Calculated properties

initially bare tetragonal SrTiO3(001), TiO2-ended, after replacing 2.5 O per nm² by S, cell area 1.21 nm² by r2SCAN+rVV10 (remark: a rebuilt layer, which a real surface needn't reach) → avg. Bader charge, added S bonded to 1 Sr and 2 Ti -1.18 e, mean r_S–Sr for added S bound to 1 Sr and 2 Ti 2.869 angstrom, avg. S–Ti bond length, added S coordinated by 1 Sr and 2 Ti atoms 2.419 angstrom
Si2CN4 in Aea2, Ti on C's site by DD-RSH-CAM (remark: less sure for a partly filled d or f shell; this method missed its lab check) → (0/+1) defect level above the top of the valence band 2.52 eV, (0/+1) defect level below the bottom of the conduction band 4.94 eV
HfCp(NH)Cl2 adsorbed on Hf/N-terminated HfN(100) by rev-vdW-DF2 → shortest interfacial Hf–N bond, adsorbate Hf to surface N 2.25 angstrom, shortest Hf(adsorbate)–Hf(surface) bond length 3.13 angstrom, shortest interfacial C–Hf bond, adsorbate C to surface Hf 2.87 angstrom, shortest interfacial Cl–Hf bond, adsorbate Cl to surface Hf 2.54 angstrom, shortest interfacial N–Hf bond, adsorbate N to surface Hf 2.05 angstrom, length of the longest Hf-C bond within the adsorbed species 2.57 angstrom
an antiparallel bilayer of GeI2 midway between AbC AcB and AbC BaC stacking, sites lettered from the bottom, anions in capitals by HSE06-D3(BJ) on r2SCAN+rVV10 geometries (remark: not checked against measurements; sensitive to the layer spacing, which this method didn't relax) → total energy relative to the AbC AcB stacking 19.60 meV per unit cell
AlH(CH3)2* → AlH(CH3)* + CH3* on Al-terminated RuAl(100) with 14.9 preadsorbed Al atoms/nm², A = 1.07 nm² by r2SCAN+rVV10//rev-vdW-DF2 (remark: the same calculation in rev-vdW-DF2 missed its lab check on clean surfaces' barriers; the barrier may be too high, as the path starts above the reactants' lowest state; the layer is metastable; further bonds break past the saddle) → reaction barrier measured from the adsorbed reactant 0.39 eV, Ea,rev (from separately adsorbed products) 0.66 eV, transition-state energy relative to the gas-phase reactant -1.33 eV, transition-state energy relative to that on the clean surface, both referenced to the gas phase 0.10 eV
amorphous InZnO_x (In/Zn = 1/2), Zn atom (bonded to 4 O; 3.90 Å from the defect) at an O vacancy with one H 4.2 Å away (charge -1; as H on metal; the missing O was bonded to 2 In and 2 Zn; the metals nearest to the vacant site are In at 1.6 Å, Zn at 2.0 Å, Zn at 2.5 Å, In at 3.1 Å and Zn at 3.3 Å) by DFT-r2SCAN (remark: such values missed their lab check; a learned potential made the glass; it may ionize in a larger cell; metals trap two of the electrons, and in HSE06 such forms are almost never as stable as charge +1) → ⁶⁷Zn NMR quadrupolar coupling parameter C_Q 16.7 MHz, electric-field-gradient (EFG) asymmetry η 0.85
Ru2Al3 in I4/mmm, Be migration by the vacancy mechanism, on Al's site, paired with a vacancy of Al by optB86b-vdW on r2SCAN geometries (remark: not checked against measurements; activation energies built on it missed their lab check) → in-plane migration barrier, (001) plane 0.86 eV, upper bound on the 3D migration barrier 3.34 eV, highest transition-state energy among the impurity hops, referenced to the ground-state impurity–vacancy complex 0.86 eV
Bi_6 on hydroxylated α-Al2O3(0001) (15.3 bridging OH nm⁻²), adsorption only, no surface reaction by HSE06+D3(BJ)//r2SCAN+rVV10 (remark: the same calculation in r2SCAN+rVV10 missed its lab check; the flat form isn't level) → E_upright/heaped − E_flat -1.60 eV
gas-phase protolysis Ni(tmeda)Cl2 + (CH3)2NNH2 → Ni(CH3N(CH3)NH)(tmeda)Cl + HCl, tmeda: tetramethylethylenediamine by ωB97X-D3(BJ) → newly formed H–Cl bond distance in product 2 1.28 angstrom, BO_Mayer(H–Cl) of the new bond in product 2 0.99
rock-salt MgO with 4 Zn for Mg in 16 formula units, one quasi-random cell, stress-free, space group Fmm2, pseudocubic axes a ≤ b ≤ c by DFT (LDA) (remark: the same calculation in r2SCAN+rVV10 missed its lab check) → a-axis soft-mode frequency 395 cm-1, wavenumber of the soft transverse optical phonon polarised along b 395 cm-1, wavenumber of the soft transverse optical phonon polarised along c 372 cm-1, Δε_soft/ε_ion along a 0.28, proportion of the ionic dielectric response along b arising from the soft phonon 0.28, soft-mode fraction of the ionic dielectric tensor component ε_ion,cc 0.13
TiSi2 in Cmcm, Mn on Si's site, the lowest of the inequivalent sites, rich limits set by the pure elements or spontaneous vacancies, ignoring other compounds by optB86b-vdW on r2SCAN geometries (remark: not checked against measurements) → heat of solution of bulk manganese at the Ti-rich limit -0.17 eV, heat of solution of bulk manganese at the Si-rich limit 0.68 eV
H2O2 adsorbate on a hydroxylated In2O3(111) surface (bixbyite structure) with a bridging OH coverage of 3.4 per nm², molecularly adsorbed at 0.56 per nm² by HSE06-D3//r2SCAN+rVV10 (remark: not checked against measurements) → binding energy to the surface (negative if bound) -1.41 eV